Simulation summary

* an extra W atom in amorphous SiO2, charge +1, mean over cells' lowest sites: r2SCAN meta-GGA (remark: this method missed its lab check; a learned potential made the glass) distance from W to its nearest atom 1.88 Å
* interstitial W in organosilicate glass (SiCOH), CH3/Si = 1/3, in the +1 charge state, mean over the most stable site of each cell: r2SCAN meta-GGA (remark: this method missed its lab check; the glass is a bond-switching model) distance from W to its nearest atom 1.68 Å